{"formula": "CoFeTa4O12", "sg": "Cmmm", "xc": "HSE06", "calculated band gap [eV]": 2.58}
{"formula": "Y2Au3Ga2", "sg": "C2/m", "xc": "r2SCAN", "colour CIELAB (L*)": 80, "colour CIELAB (a*)": -1, "colour CIELAB (b*)": 3, "colour CIELAB (C*)": 4}